triclinic MnNbO₃ (P1̄, No. 2) was studied in r²SCAN+U, where its phonon cutoff frequency equals 718 cm-1, its highest LO phonon frequency at Γ equals 702 cm-1, its phonon band center equals 340 cm-1, its ΘD from the first moment of the phonon DOS equals 652 K, its largest frequency gap in the phonon band structure equals 0 cm-1 and its E_ZPE equals 63.2 meV/atom.
Within r²SCAN+U, MnAl2O4 spinel (Fd-3m) is found to have a phonon cutoff frequency of 798 cm-1, a highest LO phonon frequency at Γ of 795 cm-1, a phonon band center of 439 cm-1, a ΘD from the first moment of the phonon DOS of 841 K, a largest frequency gap in the phonon band structure of 0 cm-1 and an E_ZPE of 81.6 meV/atom.
Within DFT-r2SCAN, Fe6GeSi (P4/mmm) is found to have a phonon cutoff frequency of 351 cm-1, a phonon band center of 214 cm-1, a ΘD from the first moment of the phonon DOS of 410 K, a largest frequency gap in the phonon band structure of 0 cm-1, an E_ZPE of 39.8 meV/atom and a specific heat cv at 298 K of 0.415 J/(g K).
AgInSbSe4 (Imma) was studied in r²SCAN+rVV10, where its phonon cutoff frequency equals 227 cm-1, its phonon band center equals 117 cm-1, its ΘD from the first moment of the phonon DOS equals 225 K, its largest frequency gap in the phonon band structure equals 0 cm-1, its E_ZPE equals 21.8 meV/atom and its specific heat cv at 298 K equals 0.256 J/(g K).
Within DFT-r2SCAN, CuAuAl2O4 (P-6m2) is found to have a phonon cutoff frequency of 851 cm-1, a highest LO phonon frequency at Γ of 851 cm-1, a phonon band center of 400 cm-1, a ΘD from the first moment of the phonon DOS of 767 K, a largest frequency gap in the phonon band structure of 0 cm-1 and an E_ZPE of 74.4 meV/atom.
Within DFT-r2SCAN, monoclinic Sr₆Ga₂RuO₁₂ (C2/m, No. 12) (remark: may be too low, without LO-TO splitting) is found to have a phonon cutoff frequency of 757 cm-1.
monoclinic MgAsS₃ (C2/m, No. 12) was studied in r²SCAN+rVV10, where its phonon cutoff frequency equals 459 cm-1, its highest LO phonon frequency at Γ equals 452 cm-1, its phonon band center equals 233 cm-1, its ΘD from the first moment of the phonon DOS equals 448 K, its largest frequency gap in the phonon band structure equals 38 cm-1 and its E_ZPE equals 43.4 meV/atom.
monoclinic MgBe₂Se₃ (Cc, No. 9) was studied in DFT-r2SCAN, where its phonon cutoff frequency equals 545 cm-1, its highest LO phonon frequency at Γ equals 533 cm-1, its phonon band center equals 270 cm-1, its ΘD from the first moment of the phonon DOS equals 518 K, its largest frequency gap in the phonon band structure equals 80 cm-1 and its E_ZPE equals 50.2 meV/atom.